{"formula": "rhombohedral ordered Ge₀.₅Si₀.₅As", "sg": "R3m", "xc": "TASK", "theoretical offset of the lowest direct gap above the band gap from the TASK meta-GGA [eV]": 1.07}